{"formula": "GaAlO2", "sg": "R-3m", "xc": "r2SCAN meta-GGA", "volume-normalized absorption cross section of a small nanosphere in water (400–700 nm) [μm²/μm³]": 11, "volume-normalized absorption cross section of a small nanosphere in water (700–1350 nm) [μm²/μm³]": 2.9}
{"formula": "La2Ir2Ag", "sg": "Immm", "xc": "r2SCAN meta-GGA", "volume-normalized absorption cross section of a small nanosphere in water (400–700 nm) [μm²/μm³]": 13, "volume-normalized absorption cross section of a small nanosphere in water (700–1350 nm) [μm²/μm³]": 5.3}
{"formula": "Ca3Mg3Zn2", "sg": "P-62m", "xc": "r2SCAN meta-GGA", "volume-normalized absorption cross section of a small nanosphere in water (400–700 nm) [μm²/μm³]": 31, "volume-normalized absorption cross section of a small nanosphere in water (700–1350 nm) [μm²/μm³]": 3.8}
{"formula": "Au2GaSn", "sg": "Pmmn", "xc": "r2SCAN meta-GGA", "volume-normalized absorption cross section of a small nanosphere in water (400–700 nm) [μm²/μm³]": 10, "volume-normalized absorption cross section of a small nanosphere in water (700–1350 nm) [μm²/μm³]": 2.6}